First-principles data

| formula | system | theory | remark | initial-state indium 1s core-electron binding energy minus its mean value in the film without defects [eV] | ΔE<sub>B</sub>(In 1s, initial state) with respect to the same site in the defect-free cell [eV] |
|---|---|---|---|---|---|
| reduced-density amorphous InGaZnO<sub>4</sub> (ρ = 5.53 g cm⁻³) | In atom (bonded to 6 O; to 5 O without the defect; 2.56 Å from the defect) at interstitial H (charge -1; as a hydroxyl; nearest metals Ga at 2.4 Å, In at 2.6 Å, In at 2.7 Å, Ga at 2.7 Å and Ga at 2.9 Å) | r2SCAN | not checked against measurements; a learned potential made the glass; metals trap two of the electrons, and in HSE06 such forms are almost never as stable as charge +1; without the cell's charged background, about 0.2 eV higher per unit of positive charge; with the core hole its sign may differ | -0.20 | -0.26 |